Computed values

DFT-HSE06 predicts that Al2SiS [I-42d] has an a-axis lattice constant of 5.544 angstrom, a c-axis length of 11.26 angstrom, a volumetric mass density of 2.190 g/cc, an average nearest-neighbor distance of 2.409 angstrom and a shortest interatomic contact of 2.404 angstrom.
DFT-r2SCAN gives FeCo2Ni2 [R-3m] an a-axis lattice constant of 2.480 angstrom, a c-axis length of 30.51 angstrom, a volumetric mass density of 8.921 g/cc, an average nearest-neighbor distance of 2.462 angstrom and a shortest interatomic contact of 2.435 angstrom.
DFT-r2SCAN predicts that As on the Al site (site 3 of 3) in ZrGa2-type TiAl2 (1/24 substitution) has an a-axis lattice constant of 3.905 angstrom, a lattice constant b of 12.15 angstrom, a c-axis length of 3.966 angstrom, a ⟨d⟩ from the doped site to its 12 NNs of 2.835 angstrom and a lattice volume change on a per-atom basis of -0.079 %.
In experiments on RhB (P63/mmc), a = 3.309, c = 4.224 Å (hexagonal). DFT-r2SCAN predicts that hexagonal RhB has an a-axis lattice constant of 3.364 angstrom, a c-axis length of 4.131 angstrom, a volumetric mass density of 9.328 g/cc, an average nearest-neighbor distance of 2.133 angstrom and a shortest interatomic contact of 2.065 angstrom.
DFT-r2SCAN predicts that Mn on the Si site in akimotoite (MgSiO3) (1/8 substitution) has an a-axis lattice constant of 4.757 angstrom, a c-axis length of 13.58 angstrom, a ⟨d⟩ from the doped site to its 6 NNs of 1.886 angstrom and a lattice volume change on a per-atom basis of 1.242 %.
DFT-r2SCAN predicts that Ti2Al [P63/mmc] has an a-axis lattice constant of 4.543 angstrom, a c-axis length of 5.524 angstrom, a volumetric mass density of 4.128 g/cc, an average nearest-neighbor distance of 2.669 angstrom and a shortest interatomic contact of 2.623 angstrom.
DFT-PBEsol predicts that Mo on the Nb site (next to 12 Co, 1 Nb and 3 Pt) in Nb3Co8Pt [P3m1] (1/9 substitution) (remark: not the ground state) has an a-axis lattice constant of 4.665 angstrom, a c-axis length of 7.637 angstrom, a ⟨d⟩ from the doped site to its 16 NNs of 2.750 angstrom and a lattice volume change on a per-atom basis of -0.419 %.
r2SCAN+rVV10 gives TaWMo2Se8 [Cm] an a-axis lattice constant of 26.60 angstrom, a lattice constant b of 3.345 angstrom and a c-axis length of 5.797 angstrom.
DFT-r2SCAN predicts that Ba on the La site in LaIr2Zn2B [P4/mmm] (1/4 substitution) has an a-axis lattice constant of 4.153 angstrom, a c-axis length of 5.796 angstrom, a ⟨d⟩ from the doped site to its 18 NNs of 3.349 angstrom and a lattice volume change on a per-atom basis of 1.394 %.
DFT-r2SCAN gives Si on the Pd site in B2 MnPd [Pm-3m] (1/16 substitution) an a-axis lattice constant of 3.105 angstrom, a ⟨d⟩ from the doped site to its 8 NNs of 2.669 angstrom and a lattice volume change on a per-atom basis of -0.339 %.
DFT-r2SCAN gives Nb4BSi [P4/mcc] an a-axis lattice constant of 5.990 angstrom and a c-axis length of 5.016 angstrom.
DFT-r2SCAN predicts that RuZnO4 [P2/c] has an a-axis lattice constant of 4.508 angstrom, a lattice constant b of 5.626 angstrom, a c-axis length of 5.016 angstrom, a volumetric mass density of 6.021 g/cc, an average nearest-neighbor distance of 1.884 angstrom and an angle β between the conventional lattice vectors a and c of 92.04 degrees.